formula, case, functional, remark, result
β-Si3N4(0001) functionalized with NH2 at 6.0/nm² and NH at 6.0/nm², "band of the Si-N stretch of NH2 bonded to Si (mixed with the motion of the slab's own bonds; 6 modes per cell) at the reacting site before the step N-H* + HfBr4 → N-HfBr3* + HBr, 1.5 nm² per periodic cell", DFT (PBEsol), such values missed their lab check in r2SCAN+rVV10, intensity-weighted mean harmonic frequency 823 cm^-1
H2 adsorbed on H-precovered (15.7 nm⁻²) Si-terminated TaSi2(10-12), slab cell with a surface area of 1.53 nm², rev-vdW-DF2, the surface itself rearranges; the layer rearranges into a lower form than its reference; the search may have missed a lower arrangement of the layer, H–H bond length in the adsorbate 0.75 Å
4H-SiC(0001) with each surface Si atom singly terminated by hydrogen, "band of the antisymmetric C-H stretch of CH3 bonded to N (the highest in wavenumber of 3 such; 3 modes per cell) at the reacting site after the step Si-H* + Hf(NMe2)4 → Si-Hf(NMe2)3* + HNMe2, 1.0 nm² per periodic cell", r²SCAN+rVV10, the product may have lower forms, average length of the bonds undergoing the stretching vibration 1.091 Å; bond-parallel Cartesian force constant k∥ between the two bonded atoms 30.1 eV/Å²
"ZrO2 (polar orthorhombic, No. 29) doped with Ba and Ta on 6.25% and 12.5% of the cation sites respectively", "fully relaxed, single Zr26Ta4Ba2O64 SQS", hybrid DFT (HSE06), -, "direction-averaged clamped-strain static permittivity 28.9; εaa(0) at fixed strain, a being the long axis 24.2; static relative permittivity εr along the b axis at constant strain 32.1; polar-axis (c) static dielectric constant, strain-clamped 30.5"